I adsorbed on clean Ru(10-10), coverage 1.1 nm⁻², reaction I(g) → I(surface), 0.92 nm² surface cell | rev-vdW-DF2//r2SCAN+rVV10 (remark: r2SCAN+rVV10 missed its lab check; r2SCAN+rVV10's magnetism here may be an artefact) | mean reaction energy (from zero up to this coverage) -3.52 eV
α-cristobalite SiO2(101) with a single-silanol density of 4.9 nm⁻², band of the bend of OH bonded to Ru and Si (one mode per cell) at the reacting site before the step O-Ru(C5H5)* + H2O + H2O → O-Ru(OH)* + CpH + H2O (earlier: RuCp2 binds at O-H and loses Cp as CpH), cell area 1.6 nm² | GGA-PBEsol (remark: not checked against measurements) | infrared intensity (per cell, field normal to the surface) 7.8 km/mol
rutile TiO2 (space group P42/mnm), Ni on Ti's site, net spin 1 μB at charge -1 and 2 μB at charge -2 | HISS + one-dimensional multiphonon theory with HSE06 coupling (remark: depends on the cell's size; the host also self-traps holes; other routes probably dominate; such values missed their lab check badly, and real capture can be far faster) | direct multiphonon capture cross-section at 300 K (hole capture at charge -2) 1.8e-18 cm²
amorphous indium gallium zinc oxide with an atomic ratio of In:Ga:Zn = 1:1:2, O atom (bonded to 2 Ga and 1 Zn; 3.97 Å from the defect) at interstitial H (charge -1; as H on metal; nearest metals Zn at 1.6 Å, Ga at 1.7 Å, Ga at 3.5 Å, In at 3.5 Å and In at 3.6 Å) | HSE06 on r2SCAN geometries (remark: such values missed their lab check; a learned potential made the glass; usually not the lowest form at this charge) | quadrupole coupling C_Q of ¹⁷O 5.03 MHz
gas-phase dissociative ionization e⁻ + Ni(OH)(iPr-amd) → Ni(iPr-amd) + OH⁺ + 2 e⁻, iPr-amd: N,N'-diisopropylacetamidinato | ωB97M-V//ωB97X-D3(BJ) (remark: not checked against measurements) | thermochemical threshold energy at 0 K 16.85 eV
amorphous In-Ga-Zn oxide (In:Ga:Zn = 1:4:1), O atom (neighbours Ga at 1.85 Å (which has 4 O), Ga at 2.01 Å (5 O), In at 2.04 Å (6 O)), defect-free, quenched sample 7 | HSE06 ΔSCF on r2SCAN geometries (remark: not checked against measurements; a learned potential made the glass) | core-level O 1s binding-energy shift (relative to its element's mean in the defect-free film) -0.34 eV
amorphous indium gallium zinc oxide with an atomic ratio of In:Ga:Zn = 2:1:3, O atom (bonded to 1 In and 2 Zn; to 1 In and 3 Zn without the defect; 3.05 Å from the defect) at an O vacancy holding one H (charge +1; as H on metal; the missing O was bonded to 2 In and 2 Zn; nearest metals Zn at 2.0 Å, In at 2.3 Å, In at 2.3 Å, Zn at 3.0 Å and Zn at 3.1 Å) | r²SCAN (remark: not checked against measurements; a learned potential made the glass; without the cell's charged background, about 0.2 eV higher per unit of positive charge; with the core hole its sign may differ) | initial-state O 1s binding-energy shift (relative to its element's mean in the defect-free film) -0.24 eV | initial-state O 1s binding-energy shift (relative to the same atom without the defect) -0.10 eV
diffusion of the pair of substitutional S and a vacancy on Si sites along the coincidence interface of tetragonal MoSi2(110) with Ti(0001), matched at 4:9 surface cells, rotated by 0.1°, Ti strained by 2.8% and 2.5% | GGA-PBEsol (remark: the same calculation in r2SCAN missed its lab check; an idealized interface) | migration barrier (along [-111]) 3.28 eV | migration barrier (in the plane, perpendicular to [-111]) 3.28 eV | migration barrier in the easiest direction minus the bulk's 2.16 eV | migration barrier in the easiest direction minus the bulk's, plus the segregation energy -0.01 eV